| compound | symmetry | case | method | remark | result |
|---|---|---|---|---|---|
| Rh6Al2B | Fm-3m | - | DFT-PBEsol | - | electronic density of states near the Fermi level (within about 0.4 eV) 0.737 states/eV per atom |
| CaPt2O4 | P42/mmc | point defect Pb_Pt, 1 out of 8 | MS-B86bl | - | electronic density of states near the Fermi level (within about 0.4 eV) 0.640 states/eV per atom |
| Rh2Ir5Pt | C222 | - | DFT-HSE06 | - | electronic density of states near the Fermi level (within about 0.4 eV) 0.776 states/eV per atom; Voigt–Reuss–Hill shear modulus 215.7 GPa; Young's modulus (Voigt–Reuss–Hill average) 539.2 GPa; maximum zone-centre phonon frequency ω_max of the modelled cell 227.9 cm⁻¹; enthalpy of mixing ΔH_mix from the I4/mmm end members RhPt3 and RhIr3 13.51 meV per atom; Voigt-Reuss-Hill Poisson ratio ν_VRH 0.250 |
| YZnGa5 | P4/mmm | - | r2SCAN+D3(BJ) | - | electronic density of states near the Fermi level (within about 0.4 eV) 0.320 states/eV per atom |
| Ta4MoS3Se7 | R3m | point defect V_S^{0} (site 3 of 3), calculated in a cell of 45 atoms | rev-vdW-DF2 | - | electronic density of states near the Fermi level (within about 0.4 eV) 0.513 states/eV per atom |
| Sc6AlSn | P4/mmm | point defect Pb_Sn, 1 out of 4 | DFT-PBEsol | - | electronic density of states near the Fermi level (within about 0.4 eV) 1.421 states/eV per atom |
| RhPtPd6 | P4/mmm | point defect Ag_Pd (next to 8 Pd, 2 Pt and 2 Rh), 1 out of 24 | DFT-PBEsol | - | electronic density of states near the Fermi level (within about 0.4 eV) 1.602 states/eV per atom |
| Pt3Au | Pmmm | point defect V_Pt^{0} (next to 4 Au and 8 Pt), calculated in a cell of 32 atoms | DFT-r2SCAN | - | electronic density of states near the Fermi level (within about 0.4 eV) 1.183 states/eV per atom |
| Ba2TiNbO6 | P4/mmm | point defect V_O^{0} (next to 1 Nb and 1 Ti), calculated in a cell of 30 atoms | DFT-r2SCAN | - | electronic density of states near the Fermi level (within about 0.4 eV) 0.302 states/eV per atom |
| Ti6CN | P-31c | point defect V_Ti^{0}, calculated in a cell of 48 atoms | r2SCAN+rVV10 | - | electronic density of states near the Fermi level (within about 0.4 eV) 0.857 states/eV per atom |
| La2PtSi2 | C2/m | - | DFT-HSE06 | - | electronic density of states near the Fermi level (within about 0.4 eV) 0.441 states/eV per atom |
| HfTi3Al2 | P-3m1 | - | DFT-PBEsol | - | electronic density of states near the Fermi level (within about 0.4 eV) 0.999 states/eV per atom |
| Hf2S2SeTe | P1 | - | rVV10 | doubtful: it relaxed to a cell whose proportions differ from the given one's by over 8% | electronic density of states near the Fermi level (within about 0.4 eV) 0.186 states/eV per atom |
| Ba4AgIn | P4/mmm | - | r2SCAN+SOC | - | electronic density of states near the Fermi level (within about 0.4 eV) 1.001 states/eV per atom |
| NbMo3S4Se4 | Cm | - | r2SCAN+D3(BJ) | - | electronic density of states near the Fermi level (within about 0.4 eV) 0.295 states/eV per atom |
| Y3Si2 | P4/mbm | point defect Al_Si, Al doping level: 25% | DFT (LDA) | - | electronic density of states near the Fermi level (within about 0.4 eV) 0.910 states/eV per atom |
| TiNi4Cu | F-43m | point defect V_Cu^{0}, calculated in a cell of 24 atoms | TM | - | electronic density of states near the Fermi level (within about 0.4 eV) 0.799 states/eV per atom |
| Ba3Ti2O6 | I4/mmm | point defect V_Ba^{0} (9-fold site), calculated in a cell of 44 atoms | r2SCAN+rVV10 | - | electronic density of states near the Fermi level (within about 0.4 eV) 0.321 states/eV per atom |
| Pd5Cu3 | Cmmm | point defect Au_Cu (next to 2 Cu and 10 Pd), 1 out of 12 | r2SCAN+SOC | - | electronic density of states near the Fermi level (within about 0.4 eV) 0.876 states/eV per atom |
| VZn3Ga3 | R-3m | neutral vanadium self-interstitial, calculated in a cell of 28 atoms | DFT-PBEsol | - | electronic density of states near the Fermi level (within about 0.4 eV) 0.403 states/eV per atom |
| CaPt2Ga2 | P4/nmm | point defect V_Ca^{0}, calculated in a cell of 30 atoms | DFT-PBEsol | - | electronic density of states near the Fermi level (within about 0.4 eV) 0.409 states/eV per atom |
| Ce2InGe2 | P4/mbm | - | rMS-RPBEl | - | electronic density of states near the Fermi level (within about 0.4 eV) 2.167 states/eV per atom; spin polarization near EF 66.63 %; highest spin magnetic moment among all atomic sites 0.707 μB |
| TiTa2Si2 | P4/mbm | point defect Sb_Si, 1 out of 12 | vdW-DF-cx | - | electronic density of states near the Fermi level (within about 0.4 eV) 0.444 states/eV per atom |
| Cu6ZnGa | P-6m2 | Au substituting for Cu (site 1 of 2), 1 in 18 | AM05 | - | electronic density of states near the Fermi level (within about 0.4 eV) 0.285 states/eV per atom |